DFT results

| crystal | symmetry | system | functional | γ<sub>surf</sub> [J m⁻²] |
|---|---|---|---|---|
| RbHgBr<sub>3</sub> (110) surface | C2/m | 8.3 Å film | HSE | 0.07 |